Computed values

compound  space group  system  functional  result
BeGa2Te4  I-4  -  r2SCAN  volume 29 A^3/atom
Ag₂BaTe₂  Pnma  -  r2SCAN+rVV10  calculated density 6.81 g cm⁻³; signed distance to the hull of all other phases (positive above) -23 meV atom⁻¹; cohesive energy 3.63 eV per atom
Al₂BeRh₂  P4/nmm  -  r2SCAN  calculated density 7.05 g cm⁻³; cohesive energy 5.15 eV per atom; DOS(EF) 0.29 per eV per atom
AlScSi  F4̄3m  -  r2SCAN  ΔEf -0.2 eV per atom
Cu₃La₄O₁₂Re  P6₃/mmc  -  r2SCAN  ΔEf -2.5 eV per atom
IrPZr  P6̄2m  -  r2SCAN  ΔEf -1.2 eV per atom
As₃Cs₂KZn₃  P6̄m2  -  r2SCAN+rVV10  magnetization M 0.0 μB per atom
As₃Pt₂Rh₁₀  Cmmm  -  r2SCAN  calculated density 12.17 g cm⁻³; signed distance to the hull of all other phases (positive above) 74 meV atom⁻¹; cohesive energy 5.21 eV per atom; DOS(EF) 0.97 per eV per atom
La₂O₂Te  I4/mmm  -  PBE  calculated density 6.42 g cm⁻³; cohesive energy 6.43 eV per atom
CoMnRhSi  F4̄3m  -  PBE  theoretical energy band gap 0.0 eV
C₂MgMnO₆  P2/c  -  r2SCAN+U  ΔEf -2.1 eV per atom
Cu₂RaS₂  I4/mmm  -  r2SCAN  volume 20 A^3/atom
CaCs₂Sn₄  Cmcm  non-spin-polarized  r2SCAN  calculated density 3.92 g cm⁻³; cohesive energy 2.74 eV per atom
Al₃Be₂₈C₁₄N₃  Imm2  -  diffusion Monte Carlo on cohesion (with LDA's fixed nodes)  DMC atomization energy per atom 5.10 eV per atom
Cs₂O₂Pt  Immm  -  r2SCAN+rVV10  calculated density 8.17 g cm⁻³; signed distance to the hull of all other phases (positive above) 40 meV atom⁻¹; cohesive energy 3.83 eV per atom
MgS₂Tl₂  P3̄m1  -  HSE06  theoretical minimum direct energy gap 2.37 eV